Calculated properties

ferroelectric orthorhombic HfO<sub>2</sub>, Ta<sub>Hf</sub>–Mg<sub>Hf</sub> center, charge 0, spin 1/2, about C1 symmetry by PBEsol on HSE06 geometries (remark: this charge is never the stable one; the electron may be partly the host's own) → spin population summed over all Hf atoms -0.02 electrons, spin population summed over all Mg atoms 0.00 electrons, spin population summed over all O atoms 1.03 electrons, spin population summed over all Ta atoms 0.00 electrons